1. TiRhCu4 in F-43m, Sc substituting for Ti, 1 in 4: PET-OMAD-S (machine-learned potential) substitution energy -0.60 eV